DFT-PBEsol run on AlIn6P7 in No. 160 finished: CBM effective mass = 0.07 mₑ
r²SCAN-L run on PbCaLi2Cl6 in No. 146, +3% uniaxial deformation along [0001], cell otherwise fixed finished: CBM effective mass = 1.26 mₑ
HLE17 run on H2Ca2O3 in No. 164, ε_[11-20] = -0.8%, uniaxial (remark: doubtful) finished: CBM effective mass = 0.99 mₑ
vdW-DF-C09 run on ZnHgMgTe3 in No. 44, under +3.6% shear between [010] and [001] finished: CBM effective mass = 0.07 mₑ
rVV10 run on ScHI2 in No. 160, under +1.5% shear between [1-100] and [0001] (remark: doubtful: the result may have an error that comes from the set-up or the analysis) finished: CBM effective mass = 1.04 mₑ
DFT-PBEsol run on AlN in Fm-3m, +1.5% uniaxial strain along [001], other dimensions held finished: CBM effective mass = 0.39 mₑ
DFT-HSE06 run on Pb4Na2Rb2SbAs3 in No. 8, +2% (001) biaxial strain, out-of-plane dimension fixed finished: CBM effective mass = 0.24 mₑ
DFT-r2SCAN run on AgGdOS in No. 129, at the lattice parameters of GdAgOSe finished: CBM effective mass = 0.29 mₑ
HSE06+D3(BJ) run on C8H12O4 in P-1, at 6 GPa finished: CBM effective mass = 2.87 mₑ
DFT-PBEsol run on Ag2CuFr3As2 in No. 12 finished: CBM effective mass = 0.28 mₑ
HSE06+D3 run on Ge2H6O2S in Cmcm, -2.25% uniaxial strain along [010], other dimensions held finished: CBM effective mass = 0.76 mₑ
DFT-PBEsol run on ScSb3Se4Te2, sheet, +2% uniaxial strain in its plane, at right angles to a shortest lattice vector finished: CBM effective mass = 0.16 mₑ